{"compound": "MoN (molybdenum mononitride)", "space_group": "Pnma, #62", "system": "H trapped at a vacancy of Mo, nearest neighbors of H: 1 N", "method": "PBEsol on rescaled r2SCAN geometries", "remark": "not checked against measurements", "binding energy Eb between the vacancy and the H interstitial (zero-point vibrations omitted, positive if binding is favourable) [eV]": 1.50, "H–vacancy binding energy (relative to interstitial H, positive for attraction, with r2SCAN ZPE correction) [eV]": 1.45}
{"compound": "V_O near the Al2O3/4H-SiC(0001) interface", "system": "3.1 Å deep in a-Al2O3 on C-face 4H-SiC (000-1), interface 2, 3 Al neighbours", "method": "HISS", "remark": "one site in one model; a nearby site is lower; a lower state of another sort isn't counted; the same calculation in HSE06 missed its lab check", "defect level (+1/0) above EV of 4H-SiC [eV]": 1.96}